First-principles data

compound & symmetry & system & theory & result \\
\hline
B2 CoAl & Pm$\bar{3}$m, no. 221 & (210)-oriented surface & r²SCAN+rVV10 & surface energy per unit area 2.94 J/m^2 \\
NbAu3 & I4/mmm & - & r²SCAN+rVV10 & shear modulus 52 GPa; modulus of elasticity 142 GPa \\
ScNb$_2$B$_6$ & P6/mmm, no. 191 & - & r2SCAN & cell volume per atom 9.4 Å³ per atom \\
Hf2SnC MAX phase & P63/mmc & - & r2SCAN & formation energy per atom -0.84 eV per atom \\
RaIn$_2$P$_2$ & P6$_3$/mmc, no. 194 & - & r²SCAN+rVV10 & cell volume per atom 28.7 Å³ per atom \\
Ba$_2$MnV$_2$O$_8$(OH) & P2$_1$/m, no. 11 & - & Boltzmann equation in the hybrid HSE06 & relative weight of the Wigner coherence term in κ$_{lat}$ at 300 K (BTE with the HSE06 hybrid functional) 28.30 %; phonon ⟨Γ/ω⟩ at 300 K (HSE06, BTE) 3.55 % \\
MgB4 & Pnma & - & r2SCAN & r2SCAN electronic dielectric constant 10.54 \\
CaPbTi$_2$O$_6$ & Pmc2$_1$, no. 26 & - & PBEsol & magnetic moment 0.00 μB per atom \\
AgZnGaS$_3$ & Cm, no. 8 & (111)-oriented surface & r²SCAN+rVV10 & surface energy per unit area 0.69 J/m^2 \\
Al$_4$SnSb$_2$Te & I$\bar{4}$2m, no. 121 & - & strained cells' levels (r²SCAN, without spin-orbit coupling) & hole deformation potential 1.5 eV \\
W$_2$Mn$_3$Si & P6$_3$/mmc, no. 194 & - & r2SCAN & magnetic moment 0.00 μB per atom \\
ThFe$_4$Al$_8$ & I4/mmm, no. 139 & - & r2SCAN & cell volume per atom 15.0 Å³ per atom \\